| Formula | Symmetry | System | Method | Remark | Total magnetic moment per atom [μB per atom] |
|---|---|---|---|---|---|
| monoclinic Fe3Pd5Ag2 | No. 12 | - | DFT (PBE) | - | 1.09 |
| monoclinic MnFe2Co | No. 12 | - | LDA (VWN) | - | 1.97 |
| La2FeAlO6 | R-3 | - | PBE+U | - | 0.50 |
| tetragonal Pb2BiVO6 | No. 123 | under 3 GPa | HSE06 hybrid DFT | not the ground state | 0.11 |